DFT results

## lone Cu adatom on Cu(111) capped with one pseudomorphic Ru monolayer
DFT-PBEsol results
remark: the same calculation in r2SCAN+rVV10 missed its lab check on metal adatoms; the added element's arrangement is assumed; one such structure, met by chance
adsorption energy relative to the gas-phase atom after incorporation into or restructuring of the surface: -4.529 eV